Computed values

compound, symmetry, functional, result
Ca8PdIn2, "C2/m, monoclinic", DFT-r2SCAN, Ca 3d partial density of states at the Fermi level per eV per Ca atom 0.60; Pd 4d partial density of states at the Fermi level per eV per Pd atom 0.064; In 5s partial density of states at the Fermi level per eV per In atom 0.021; In 5p partial density of states at the Fermi level per eV per In atom 0.77
Mg3InGa2, "P4/mmm, tetragonal", DFT-r2SCAN, formation enthalpy -0.13 eV atom⁻¹
Bi2Te2Se, "P2_1/m, monoclinic", r2SCAN+rVV10, second-order elastic constant C44 14.8 GPa; second-order elastic constant C55 8.0 GPa; second-order elastic constant C66 13.3 GPa; second-order elastic constant C15 -9.1 GPa; second-order elastic constant C25 -0.1 GPa; second-order elastic constant C35 4.8 GPa
SrMg10Pd2, "Fmmm, orthorhombic", DFT-r2SCAN, volume-normalised absorption cross-section of a small spherical particle in water over 400–700 nm 19 μm²/μm³; volume-normalised absorption cross-section of a small spherical particle in water over 700–1350 nm 2.8 μm²/μm³
SrRhCu2, "R3m, rhombohedral", DFT-r2SCAN, ρλ product along the least favorable axis 40.2 ×10⁻¹⁶ Ω m²
CsSrSmCl6, "P-31c, trigonal", r2SCAN+rVV10, effective mass of conduction electrons within the a–b plane 7.0 mₑ; conduction-band effective mass along c 26 mₑ
CsLiMnSe2, "I-4m2, tetragonal", DFT-r2SCAN, Néel temperature 158 K; mean-field ordering temperature 377 K; Weiss temperature θ_W -361 K; bandwidth of the spin-wave dispersion 42 meV; spin-wave velocity v_sw (maximum) 18 km/s; velocity of the slowest spin waves 0.84 km/s
W2Zn9Ga3, "P-3m1, trigonal", DFT-r2SCAN, optical reflectivity R at 450 nm 46 %; optical reflectivity R at 550 nm 41 %; optical reflectivity R at 633 nm 39 %; optical reflectivity R at 650 nm 39 %
HfPd6Ge, "Cmmm, orthorhombic", DFT-r2SCAN, electric field gradient V_zz at Hf 9.34 ×10²¹ V/m²; asymmetry parameter of the electric field gradient at Hf 0.95; abs(C_Q) for Hf 761 MHz; highest nuclear quadrupole resonance frequency of hafnium 147 MHz; electric field gradient V_zz at Ge 4.16 ×10²¹ V/m²; asymmetry parameter of the electric field gradient at Ge 0.50
La2GeSi3, "Imm2, orthorhombic", DFT-r2SCAN, second-order elastic constant C11 115 GPa; second-order elastic constant C12 42.4 GPa; second-order elastic constant C13 67.3 GPa; second-order elastic constant C22 113 GPa; second-order elastic constant C23 70.8 GPa; second-order elastic constant C33 122 GPa
Mg2IrB6, Pbam, DFT-r2SCAN, average Mg Bader charge 1.71 e; average Ir Bader charge -0.44 e; average B Bader charge -0.50 e
BaCaMgAs2, "Cmc2_1, orthorhombic", DFT-HSE06, theoretical band gap 1.22 eV
Sr2Pd4ZnAs3, P-4m2, DFT-r2SCAN, Pd 4d orbital occupancy per atom 9.4; E_F-referenced center of mass of the occupied Pd 4d partial DOS -3.38 eV; Zn 3d orbital occupancy per atom 10; E_F-referenced center of mass of the occupied Zn 3d partial DOS -7.67 eV; As 4s orbital occupancy per atom 1.7; E_F-referenced center of mass of the occupied As 4s partial DOS -11.53 eV
La2Ir4SbAs3, "P-4m2, tetragonal", DFT-r2SCAN, shear modulus of elasticity 56.2 GPa; Young's modulus 150 GPa; Poisson coefficient 0.34; ρ 11.9 g/cm³; B 155 GPa; universal elastic anisotropy index 0.41
ZrTi4S8, "R-3m, rhombohedral", DFT-r2SCAN, ρλ product along the least favorable axis 40.6 ×10⁻¹⁶ Ω m²; degree of spin polarization of the current -22 %
Fe6Si, R-3m, DFT-r2SCAN, Fe 3d partial density of states at the Fermi level per eV per Fe atom 0.63; Si 3p partial density of states at the Fermi level per eV per Si atom 0.23
TiAg3, "P4/nmm, tetragonal", DFT-r2SCAN, lightness in the CIE L*a*b* color space 89; CIE 1976 a* coordinate -1; colour coordinate b* 2; C* 2
Cu2TiGa, "F-43m, cubic", DFT-r2SCAN, volume per atom 13.4 Å³/atom
BaZr2As2O, P4/mmm, DFT-r2SCAN, ρλ product along the least favorable axis 40.9 ×10⁻¹⁶ Ω m²
ScTiV2O6, "R3, rhombohedral", r2SCAN+U, shear modulus of elasticity 79.5 GPa; Young's modulus 211 GPa; Poisson coefficient 0.33; ρ 4.52 g/cm³; B 202 GPa; universal elastic anisotropy index 0.01
BiMoO4F, "C2/m, monoclinic", DFT-r2SCAN, hole effective mass along the b axis 1.2 mₑ; hole effective mass at 16° from [10−1] 1.5 mₑ; hole effective mass at 3° from [101] 2.2 mₑ
TaV3W4, "Pmmm, orthorhombic", DFT-r2SCAN, second-order elastic constant C11 387 GPa; second-order elastic constant C12 189 GPa; second-order elastic constant C13 192 GPa; second-order elastic constant C22 341 GPa; second-order elastic constant C23 225 GPa; second-order elastic constant C33 364 GPa
LiNbSeS, P-3m1, DFT-r2SCAN, average volume of lithium atoms by Bader partitioning 3.5 Å³; average volume of niobium atoms by Bader partitioning 14.2 Å³; average volume of selenium atoms by Bader partitioning 26.4 Å³; average volume of sulfur atoms by Bader partitioning 24.0 Å³
RuRhCuSi, "F-43m, cubic", DFT-r2SCAN, nearest-neighbour Rh–Cu distance 2.53 Å; nearest-neighbour Ru–Cu distance 2.53 Å; nearest-neighbour Ru–Si distance 2.53 Å